DFT results

transition-state theory on HSE06-D3(BJ)//r²SCAN+rVV10 predicts that the reaction N-H* + Ru(PhEt)(Et-chd) → N-Ru(Et-chd)(PhEt·H)* (Ru(PhEt)(Et-chd) = (1-ethyl-1,4-cyclohexadiene)(ethylbenzene)ruthenium) at a full inhibitor layer of acetic acid (bound by AcOH + NH2* → C2H3O2* + NH3; 4.3 per nm²), less one molecule per cell, on a-Si3N4 surface bearing 4.3 NH2 groups and 4.3 NH groups per nm² (in-plane cell area 1.16 nm², pressure of the gas 10 Pa) (remark: not checked against measurements; a spectator ligand has slipped on or left its metal; an unconfirmed saddle; crowded by its periodic images; its edge-sharing tetrahedra may be unusually reactive; one patch of a glass that a learned potential made; the product can fall back, so it assumes a further step that takes 1 s; the slab has a lower form; with estimated vibrations) has a log10 of the net rate per site in s⁻¹ at 150 °C, for this reaction in the absence of competing ones of -28.9, a log10 of the net rate per site in s⁻¹ at 250 °C, for this reaction in the absence of competing ones of -26.4 and a log10 of the net rate per site in s⁻¹ at 350 °C, for this reaction in the absence of competing ones of -24.7.

transition-state theory on rev-vdW-DF2//r²SCAN+rVV10 gives the reaction O-H* + Ru(EtCp)2 → O-Ru(EtCp)* + EtCpH (Ru(EtCp)2 = bis(ethylcyclopentadienyl)ruthenium) at a full inhibitor layer of aniline (bound by aniline + OH* → C6H6N* + H2O; 4.2 per nm²) on a-HfO2 with an OH site density of 6.7 sites/nm² (in-plane cell area 1.19 nm², pressure of the gas 10 Pa) (remark: not checked against measurements; from a constrained structure, not a true saddle; one patch of a glass that a learned potential made; the final products' energy is unknown; with estimated vibrations) a log10 of the net rate per site in s⁻¹ at 150 °C, for this reaction in the absence of competing ones of -58.3, a log10 of the net rate per site in s⁻¹ at 250 °C, for this reaction in the absence of competing ones of -47.5 and a log10 of the net rate per site in s⁻¹ at 350 °C, for this reaction in the absence of competing ones of -40.2.

transition-state theory on optB88-vdW//r²SCAN+rVV10 predicts that the reaction Ru(cymene)(chd) → Ru(cymene)* + chd* (Ru(cymene)(chd) = (1,3-cyclohexadiene)(p-cymene)ruthenium) at a full inhibitor layer of acetic acid (bound by AcOH → C2H3O2* + ½ H2; 7.6 per nm²) on bare Ru(0001) surface (in-plane cell area 1.57 nm², pressure of the gas 10 Pa) (remark: not checked against measurements; a surface atom is drawn up, over an unknown barrier; from a constrained structure, not a true saddle; the final products' energy is unknown; the inhibitors move aside, over an unknown barrier; with estimated vibrations) has a log10 of the net rate per site in s⁻¹ at 150 °C, for this reaction in the absence of competing ones of -73.1, a log10 of the net rate per site in s⁻¹ at 250 °C, for this reaction in the absence of competing ones of -59.7 and a log10 of the net rate per site in s⁻¹ at 350 °C, for this reaction in the absence of competing ones of -50.5.

transition-state theory on r²SCAN+rVV10 predicts that the reaction O-H* + Ta(NMe2)5 → O-Ta(NMe2)4* + HNMe2 (Ta(NMe2)5 = pentakis(dimethylamido)tantalum) at a full inhibitor layer of acetic acid (bound by AcOH + OH* → C2H3O2* + H2O; 3.4 per nm²), less one molecule per cell, on a-SiO2 with an OH site density of 4.1 sites/nm² (in-plane cell area 1.45 nm², pressure of the gas 10 Pa) (remark: not checked against measurements; from a constrained structure, not a true saddle; one patch of a glass that a learned potential made; the slab has a lower form; with estimated vibrations) has a log10 of the net rate per site in s⁻¹ at 150 °C, for this reaction in the absence of competing ones of 0.6, a log10 of the net rate per site in s⁻¹ at 250 °C, for this reaction in the absence of competing ones of -0.4 and a log10 of the net rate per site in s⁻¹ at 350 °C, for this reaction in the absence of competing ones of -1.0.

transition-state theory on HSE06-D3(BJ)//r²SCAN+rVV10 predicts that the reaction O-H* + MoO2Cl2 → O-MoO2Cl* + HCl at a full inhibitor layer of bis(dimethylamino)dimethylsilane (bound by SiMe2(NMe2)2 + H* → SiC4H12N* + C2H7N; 1.8 per nm²) on a-Al2O3 with an OH site density of 7.2 sites/nm² (in-plane cell area 1.11 nm², pressure of the gas 10 Pa) (remark: not checked against measurements; one patch of a glass that a learned potential made; the slab has a lower form; with estimated vibrations) has a log10 of the net rate per site in s⁻¹ at 250 °C, for this reaction in the absence of competing ones of 2.1, a log10 of the net rate per site in s⁻¹ at 400 °C, for this reaction in the absence of competing ones of 3.2 and a log10 of the net rate per site in s⁻¹ at 550 °C, for this reaction in the absence of competing ones of 2.5.

transition-state theory on r²SCAN+rVV10 gives the reaction Ru(tmm)(CO)3 → C7H5O3Ru* + H* (by C-H scission; Ru(tmm)(CO)3 = tricarbonyl(trimethylenemethane)ruthenium) at a full inhibitor layer of pyridine (bound by pyridine → C5H4N* + ½ H2; 4.6 per nm²), less one molecule per cell, on bare Mo(110) surface (in-plane cell area 1.54 nm², pressure of the gas 10 Pa) (remark: not checked against measurements; assumes that the H is carried off; the inhibitors move aside, over an unknown barrier; with estimated vibrations) a log10 of the net rate per site in s⁻¹ at 150 °C, for this reaction in the absence of competing ones of -8.0, a log10 of the net rate per site in s⁻¹ at 250 °C, for this reaction in the absence of competing ones of -7.0 and a log10 of the net rate per site in s⁻¹ at 350 °C, for this reaction in the absence of competing ones of -6.4.

transition-state theory on optB88-vdW//r²SCAN+rVV10 gives the reaction Mo(PhEt)2 → C16H19Mo* + H* (by C-H scission, on the surface's metal atoms; Mo(PhEt)2 = bis(ethylbenzene)molybdenum) at a full inhibitor layer of pyridine (bound by pyridine → C5H4N* + ½ H2; 4.5 per nm²), less one molecule per cell, on bare TiN(100) (1.78 nm² cell, gas at 10 Pa) (remark: not checked against measurements; a structure isn't fully relaxed; an unconfirmed saddle; assumes that the H is carried off; other bonds change too; with estimated vibrations) a log10 of the net rate per site in s⁻¹ at 150 °C, for this reaction in the absence of competing ones of -16.1, a log10 of the net rate per site in s⁻¹ at 250 °C, for this reaction in the absence of competing ones of -13.4 and a log10 of the net rate per site in s⁻¹ at 350 °C, for this reaction in the absence of competing ones of -11.5.

transition-state theory on optB88-vdW//r²SCAN+rVV10 gives the reaction HfCp(NMe2)3 → Hf(C5H5)(NMe2)2* + NMe2* (HfCp(NMe2)3 = (cyclopentadienyl)tris(dimethylamido)hafnium) at a full inhibitor layer of pyrrole (bound by pyrrole → C4H4N* + ½ H2; 4.7 per nm²), less one molecule per cell, on bare W(110) surface (in-plane cell area 1.48 nm², pressure of the gas 10 Pa) (remark: not checked against measurements; from a constrained structure, not a true saddle; the final products' energy is unknown; the inhibitors move aside, over an unknown barrier; with estimated vibrations) a log10 of the net rate per site in s⁻¹ at 150 °C, for this reaction in the absence of competing ones of -22.1, a log10 of the net rate per site in s⁻¹ at 250 °C, for this reaction in the absence of competing ones of -19.1 and a log10 of the net rate per site in s⁻¹ at 350 °C, for this reaction in the absence of competing ones of -17.2.